hybrid DFT (HSE06) gives trigonal ScAl$_{4}$BN$_{6}$ (P3m1) a theoretical minimum direct band gap of 3.614 eV.